Computed values

Formula & Case & Method & Remark & Result \\
\hline
substrate-free HfO2 film 6 cation layers thick, cut parallel to the (100) plane of the monoclinic P21/c crystal & at -1.5% biaxial strain, bare & PBEsol in Quantum ESPRESSO on r²SCAN+rVV10 geometries & not checked against measurements & surface energy (mean of both faces, relative to the equally strained crystal) 1.9 J/m2 \\
interstitial H near the interface of Si3N4 on the polar faces of GaN & 0.9 Å into the amorphous Si3N4 from interface 2, the N face, (000-1), of GaN against Si3N4, bonded to 1 N at charge +1, bonded to 1 Si at charge -1 & hybrid DFT (HSE06) & one site in one model; this method missed its lab check & effective correlation energy U (charge 0) -3.68 eV \\